mercuric cyanamide (space group P2<sub>1</sub>/c), substitutional Ge on the N site (3-fold site), substitution level 1/16 by HSE06 (remark: doubtful: a missing or small moment may come from starting with too little spin, or none) => calculated widest gap near the Fermi level 2.377 eV, calculated gap between filled and empty levels 0.000 eV
La2Y3 (space group R-3m), (11-20) surface, 7.2 Å film by r2SCAN+SOC => density of states within about 0.2 eV of the Fermi level 1.522 states/eV per atom
A15 Nb3Pt (space group Pm-3n), Pd substituting for Nb, 1 in 24 by PBEsol => substitution energy -0.2 eV
Mg2SnZnO4 (space group Pmm2), Cu substituting for Zn, 1 in 4 by mBEEF (remark: doubtful: it includes the strain energy of another functional's geometry) => substitution energy 1.7 eV
Co<sub>2</sub>NiCu<sub>3</sub> (space group P3m1), (11-20) facet, slab thickness = 6.2 Å by PBEsol => surface energy 2.3 J/m2
zircon-type ScVO4 (space group I41/amd), Pb substituting for Sc, 12.5% Pb by MS-B86bl => net spin moment of the cell 1 μB, largest spin moment on one atom 0.314 μB
dihafnium sulfide (space group P6<sub>3</sub>/mmc), substitutional Mo on the Hf site, substitution level 1/16 by HSE06 => density of states within about 0.4 eV of the Fermi level 0.403 states/eV per atom
Mg<sub>2</sub>CuInS<sub>4</sub> (space group I-42m) by PBEsol => bulk modulus 66 GPa
fergusonite lanthanum orthoniobate, substitutional Ru on the Nb site, 12.5% Ru-doped by r²SCAN => lattice constant a 7.322 Å, lattice constant b 11.54 Å, lattice constant c 5.192 Å, mean distance from the doped site to its 4 nearest neighbours 1.856 Å, change in volume per atom -0.765 %
ZrNb<sub>3</sub>Fe<sub>8</sub> (space group R3m) by GAM => density of states within about 0.4 eV of the Fermi level 0.989 states/eV per atom, spin polarisation near the Fermi level 24.20 %, largest spin moment on one atom 2.502 μB
Cd<sub>3</sub>ZnS<sub>3</sub>Se (space group Cm) by Stillinger-Weber (force field) => shear modulus (Hill average) 38.63 GPa, Young's modulus (Hill average) 96.71 GPa, Poisson's ratio (Hill average) 0.252, longitudinal speed of sound in a polycrystal 4.851 km/s, transverse speed of sound in a polycrystal 2.794 km/s, elastic Debye temperature 319.2 K
ScCoGe (space group P-62m) by PBEsol => elastic constant C33 211.8 GPa, elastic constant C44 103.1 GPa, Poisson's ratio (Hill average) 0.270, longitudinal speed of sound in a polycrystal 6.150 km/s, transverse speed of sound in a polycrystal 3.452 km/s, elastic Debye temperature 466.7 K
Au<sub>4</sub>Cu (space group I4/mmm), (101) facet, slab thickness = 11.3 Å by MACE-MPA-0 (machine-learned potential) => surface energy 0.9 J/m2; vs experiment: Cu0.2Au0.8 (alloy): mean surface energy = 1.14 J/m² (1123 K)
Mg<sub>4</sub>AgIn<sub>5</sub> (space group P4/mmm), (110) facet, slab thickness = 4.5 Å by HSE06 => work function 4.0 eV
Al2BP2As (space group I-4m2), (100) surface, 5.5 Å film by r²SCAN => surface energy 1.0 J/m2
Mn<sub>2</sub>SnS<sub>6</sub> (space group C2/m), ultrathin sheet, 1 ML by LDA => ionization energy 6.2 eV
HfAuN (space group I4/mmm), (100) facet, slab thickness = 3.9 Å by r²SCAN => calculated band gap 1.1 eV
Sn<sub>6</sub>Ge<sub>9</sub>Si (space group Cm), neutral vacancy on the Sn sublattice (site 6 of 6), vs. pure elements, 32 atoms/cell by r²SCAN (remark: doubtful: a label or description may not fit the structure that was computed) => formation energy 1.5 eV
BaSr<sub>2</sub>RhO<sub>5</sub> (space group Immm), (100) facet, slab thickness = 3.8 Å by r²SCAN => ionization energy 2.7 eV
CsNaPH (space group P3m1), substitutional Ge on the P site, 25% Ge-doped by HSE06 => calculated widest gap near the Fermi level 0.515 eV, net spin moment of the cell 1 μB, largest spin moment on one atom 0.059 μB
RuPt<sub>4</sub>Pd<sub>3</sub> (space group I4/mmm), neutral antisite Pd on the Ru sublattice, 32-atom simulation cell by r2SCAN+SOC => density of states within about 0.4 eV of the Fermi level 1.335 states/eV per atom
Ga4InAlSeS5 (space group Cm, no. 8) by LDA (remark: doubtful: it includes the strain energy of another functional's geometry) => energy of mixing from In2Ga4SeS5 and Al2Ga4SeS5 in the Cm structure -0.365 meV/atom
Y<sub>2</sub>NiF<sub>8</sub> (space group C2/m), (110) facet, slab thickness = 11.0 Å by r2SCAN+rVV10 => net magnetic moment 0.2 μB/atom
CaPdO<sub>3</sub> (space group Cmcm), neutral antisite Pd on the Ca sublattice, vs. pure elements, 30 atoms/cell by revTPSS (remark: doubtful: it includes the strain energy of another functional's geometry) => formation energy 7.0 eV